Within DFT-HSE06, Ru on Hf's site in monoclinic HfO2 in P21/c (charge -3, spin 1/2, about C1 symmetry, nucleus: Ru with 4 O at 2.02 to 2.13 Å and 1 Hf at 2.67 Å, part of the defect and with the most spin) (remark: not checked against measurements; this charge is never the stable one) is found to have a quadrupole coupling eQVzz/h of ¹⁰¹Ru of -164 MHz and a field-gradient asymmetry η of 0.89.